Computed values

When gaseous CHF2OCH3 (name: difluoromethyl methyl ether) is calculated with ωB97M-V//ωB97X-D3(BJ) (remark: the ion is at best metastable), the proportion of O 2p character in the extra electron's orbital at the fragmented anion geometry is 71 %, the proportion of H 1s character in the extra electron's orbital at the fragmented anion geometry is 12 %, the proportion of F 2p character in the extra electron's orbital at the fragmented anion geometry is 9 %, the proportion of C 2p character in the extra electron's orbital at the fragmented anion geometry is 6 % and the RMS radius of the excess-electron orbital in the fragmented anion is 1.5 angstrom.